{"compound": "scission of the boron–oxygen bond of B(OH)F-OSi(OH)₃, a cluster model of borosilicate glass, by OH⁻ accompanied by N(CH₃)₄⁺ in water", "system": "3 further explicit waters, etchant at 1 mol/L, its parts already together, associative path", "method": "ωB97M-V/SMD//B3LYP-D4", "remark": "this method missed its lab check", "gas-phase electronic term ΔE‡_gas of the Gibbs energy of activation at 25 °C [kJ/mol]": 89.9, "continuum solvation correction ΔΔG_solv to the free-energy barrier at 25 °C [kJ/mol]": -25.9, "contribution of the zero-point energy change to the free energy of activation at 25 °C [kJ/mol]": -4.7, "thermal enthalpy part of the Gibbs energy barrier at 25 °C [kJ/mol]": 1.6, "−TΔ‡S (25 °C) [kJ/mol]": -4.3}